Computed values

r2SCAN ΔSCF on r2SCAN+rVV10 geometries predicts that a surface Ga atom (bonded to 3 N, and to C of the adsorbate; 0.1 Å above the adsorbate-free surface's top heavy atom; one of 2 alike) beside reacted GaMe3 (split into CH3Ga (on Ga and N) and 2 × CH3 (on Ga)) on clean GaN(10-10) (coverage 1.01 per nm²) (remark: its lab check passed, but had no case like this; its calibration, in a metal, may not carry over; other products may be lower) has a core-level Ga 2p3/2 binding energy (from the vacuum level of the adsorbate-free surface, calibrated to one measured line) of 1121.53 eV.
RPBE ΔSCF on r2SCAN+rVV10 geometries predicts that a Ga atom (bonded to Cl, and to Ti of the surface) of intact adsorbed GaCl3 on bare TiN(100) (coverage 0.86 per nm²) (remark: its lab check passed, but had no case like this; partly dissociated, with a bond stretched by over 18%; its calibration, in a metal, may not carry over; at best metastable, as a reacted form is lower) has a core-level Ga 2p3/2 binding energy (from the Fermi level, calibrated to one measured line) of 1117.21 eV.
HSE06 ΔSCF on r2SCAN+rVV10 geometries gives a Ga atom (bonded to 3 C, and to N of the surface) of intact adsorbed GaEt3 on Si(100)-(2×1) with every dimer capped by one NH2 and one H, the NH2 groups aligned on one side of the row (coverage 0.85 per nm²) (remark: its lab check passed, but had no case like this; its calibration, in a metal, may not carry over) a core-level Ga 2p3/2 binding energy (from the vacuum level of the adsorbate-free surface, calibrated to one measured line) of 1120.00 eV.
PBEsol ΔSCF on r2SCAN+rVV10 geometries gives a surface Ga atom (bonded to 3 As, and to N of the adsorbate; 0.1 Å below the adsorbate-free surface's top heavy atom; one of 2 alike) beside the adsorbed product of the step Ti(NMe2)4 → Ti(NMe2)3* + NMe2* on clean GaAs(110) (coverage 0.74 per nm²) (remark: its lab check passed, but had no case like this; its calibration, in a metal, may not carry over; the product may have lower forms) a core-level Ga 2p3/2 binding energy (from the vacuum level of the adsorbate-free surface, calibrated to one measured line) of 1121.44 eV.
HSE06 ΔSCF on r2SCAN+rVV10 geometries gives a surface Ga atom (bonded to 3 O, and to Cl of the adsorbate; 0.1 Å below the adsorbate-free surface's top heavy atom; Ga-O 1.80 to 1.88 Å, Ga-adsorbate Cl 2.27 Å) beside reacted SiHCl3 (split into Cl2HSi (on Ga and O) and Cl (on Ga)) on bare (010) β-Ga2O3 (coverage 0.73 per nm²) (remark: its lab check passed, but had no case like this; the surface is metastable, as it has a lower form; its calibration, in a metal, may not carry over; other products may be lower) a core-level Ga 2p3/2 binding energy (from the vacuum level of the adsorbate-free surface, calibrated to one measured line) of 1124.19 eV.
PBEsol ΔSCF on r2SCAN+rVV10 geometries gives a surface Ga atom (bonded to 3 O, and to N of the adsorbate; 1.4 Å below the adsorbate-free surface's top heavy atom) beside the adsorbed product of the step O-H* + O-Hf(NEtMe)3* → (O)2Hf(NEtMe)2* + HNEtMe (earlier: Hf(NEtMe)4 binds at O-H and loses NEtMe as HNEtMe) on OH-terminated amorphous InGaZnO4 (6.9 OH nm⁻²) (coverage 0.86 per nm²) (remark: its lab check passed, but had no case like this; one small patch, and a learned potential made the glass; the surface is metastable, as it has a lower form; its calibration, in a metal, may not carry over; the product may have lower forms) a core-level Ga 2p3/2 binding energy (from the vacuum level of the adsorbate-free surface, calibrated to one measured line) of 1122.40 eV.
HSE06 ΔSCF on r2SCAN+rVV10 geometries gives a Ga atom (in C4H10Ga; bonded to 2 C, and to 2 Ge of the surface) of reacted GaEt3 (split into C4H10Ga (on Ge) and C2H5 (on Ge)) on bare (100)-oriented germanium surface with asymmetric dimers in a primitive (2×2) pattern (coverage 0.78 per nm²) (remark: its lab check passed, but had no case like this; its calibration, in a metal, may not carry over; other products may be lower) a core-level Ga 2p3/2 binding energy (from the vacuum level of the adsorbate-free surface, calibrated to one measured line) of 1120.93 eV.
HSE06 ΔSCF on r2SCAN+rVV10 geometries predicts that a Ga atom (in Cl3Ga; bonded to 3 Cl, and to O of the surface; one of 2 alike) of reacted Ga2Cl6 (split into 2 × Cl3Ga (on O)) on hydroxylated α-Al2O3(0001), with 15.3 bridging OH per nm² (coverage 0.73 per nm²) (remark: its lab check passed, but had no case like this; its calibration, in a metal, may not carry over; other products may be lower) has a core-level Ga 2p3/2 binding energy (from the vacuum level of the adsorbate-free surface, calibrated to one measured line) of 1122.85 eV.